Pd4Au3Bi (118) surface (space group I4/mmm) by r²SCAN+rVV10 -> electron work function 4.9 eV